formula & symmetry & system & theory & remark & result \\
\hline
Ba1 Gd1 S2 & R$\bar{3}$m, rhombohedral & -3.6% biaxial strain in the (0001) plane, other dimensions held & PBEsol & - & density of states within about 0.2 eV of the Fermi level 0.515 states/eV per atom; mean Fermi velocity 4.337 10⁵ m/s; spin polarisation near the Fermi level -40.78 %; largest spin moment on one atom 6.737 μB; energy relative to the unstrained cell 31.70 meV/atom; mean in-plane stress, positive in tension -5.908 GPa \\
O3 Ru1 Sr1 & P6$_{3}$/mmc, hexagonal & - & BEEF-vdW & doubtful: it includes the strain energy of another functional's geometry & energy of formation -1.82 eV/atom \\
Mn3AuN & P-4m2 & -3% biaxial strain in the (110) plane & r²SCAN & - & strain normal to the (110) plane 2.583 % \\
P1 Sb2 Sc4 Se1 & P4/mmm, tetragonal & - & r2SCAN+SOC & - & density of states within about 0.2 eV of the Fermi level 0.267 states/eV per atom \\